PbBiFeTiO$_6$ in Imm2 | r2SCAN meta-GGA | cell parameter a: 5.386 Å | unit cell dimension b: 5.397 Å | c: 9.170 Å | calculated density: 7.673 g/cm^3 | mean nearest-neighbour distance: 1.980 Å | smallest first-neighbour distance of lead: 2.516 Å
V$_6$GaSi in Pm$\bar{3}$, -4.5% equibiaxial strain in (001), other strain components zero | DFT (PBE) | density of states within about 0.2 eV of the Fermi energy: 1.317 states/eV per atom